Calculated properties

ZrSeTe, ultrathin sheet, uniaxially strained in-plane by +1.6%, normal to a shortest lattice vector
functional: DFT (PBEsol)
WF: 5.0 eV

In2SSeTe, ultrathin sheet
functional: DFT (PBE)
remark: doubtful
WF: 5.7 eV

C, sheet, -1.2% biaxial strain in its plane
functional: DFT (PBE)
remark: doubtful
WF: 4.1 eV

TiSe2 (titanium diselenide), ultrathin sheet, in the unit cell of TiS2
functional: hybrid DFT (HSE06)
remark: doubtful: this k-mesh is coarse for a metal
WF: 5.2 eV

Ta3NbS8, sheet
functional: DFT-LDA
WF: 6.2 eV

NbMoSe4, ultrathin sheet
functional: DFT (r2SCAN)
WF: 5.7 eV

TeMoO6, ultrathin sheet
functional: DFT (PBE)
remark: doubtful
WF: 8.1 eV

NbSe2 (niobium diselenide), ultrathin sheet, isotropic in-plane strain of -2.4%
functional: DFT (PBE)
WF: 5.5 eV

TaTe2 (tantalum ditelluride), ultrathin sheet
functional: DFT (PBEsol)
WF: 4.5 eV

TaSnSe4, ultrathin sheet
functional: DFT (PBEsol)
WF: 5.3 eV

Ge (germanium), ultrathin sheet
functional: RPBE
remark: doubtful
WF: 4.6 eV

GeIn2S2Te2, sheet
functional: rSCAN
remark: doubtful
WF: 5.5 eV

WAsBr, ultrathin sheet, isotropic in-plane strain of -1%
functional: rev-vdW-DF2
WF: 4.5 eV

ZrTe2 (zirconium ditelluride), ultrathin sheet
functional: hybrid DFT (HSE06)
remark: doubtful: this k-mesh is coarse for a metal
WF: 4.9 eV

SnBi2Se4, ultrathin sheet
functional: DFT-LDA
remark: doubtful
WF: 5.1 eV

VSe2 (vanadium diselenide), ultrathin sheet, +1% uniaxial strain along the shortest lattice vector
functional: HSEsol
remark: not the ground state; doubtful: this k-mesh is coarse for a metal
WF: 5.3 eV

VPt2Te6, ultrathin sheet
functional: DFT (r2SCAN)
WF: 5.1 eV

MoVS4, ultrathin sheet, +1.6% in-plane uniaxial strain perpendicular to the shortest lattice vector, other dimensions fixed
functional: PW91
WF: 5.9 eV

Hf3S2Se2Te2, ultrathin sheet, isotropic in-plane strain of +0.5%
functional: DFT (PBEsol)
WF: 4.9 eV

TiSSe, ultrathin sheet
functional: DFT (PBEsol)
remark: doubtful
WF: 5.5 eV

WMoTe2S2, sheet
functional: PBE+SOC
WF: 4.8 eV

WVS4, ultrathin sheet, isotropic in-plane strain of +1.5%
functional: DFT (PBE)
WF: 5.9 eV

Ca2CuO2Br2, sheet, +2.4% biaxial strain in its plane
functional: DFT-LDA
WF: 5.7 eV

In2Te3, sheet
functional: PBE+D2
WF: 5.3 eV

CuSnO2, ultrathin sheet
functional: r2SCAN+D3(BJ)
remark: doubtful
WF: 4.9 eV

TiVP2S6, ultrathin sheet, isotropic in-plane strain of +0.8%
functional: DFT-LDA
WF: 4.5 eV

VS2 (vanadium disulfide), ultrathin sheet
functional: DFT (r2SCAN)
remark: doubtful
WF: 5.5 eV

NiO (nickel oxide), ultrathin sheet
functional: PW91
WF: 5.0 eV

In2Sb2SeS2Te3, ultrathin sheet, in the unit cell of Bi2Sb2SeS2Te3
functional: DFT-LDA
WF: 5.6 eV

MoReSe4, ultrathin sheet, in the unit cell of MoReS4
functional: DFT (r2SCAN)
WF: 4.4 eV

Nb2S3Se, sheet
functional: WC
remark: doubtful
WF: 6.1 eV

TiPS3, ultrathin sheet
functional: DFT (PBEsol)
WF: 4.3 eV